O vacancy near the amorphous Al₂O₃/amorphous InGa₃Zn₂O₈ interface (4.9 Å into the amorphous InGa3Zn2O8 from interface 1) was studied in r²SCAN (remark: one site in one model; one charge is only metastable; the glass itself may hold the carrier; the same calculation in HSE06 missed its lab check), where its thermodynamic transition level ε(+1/0) relative to the valence band maximum of amorphous InGa₃Zn₂O₈ equals 1.82 eV.